## CaZn3O4 (space group #221)
LDA results
remark: doubtful: the cell and its end members may not have kept one structure
CaO–ZnO mixing energy (Fm-3m endmembers as reference): 96.44 meV/atom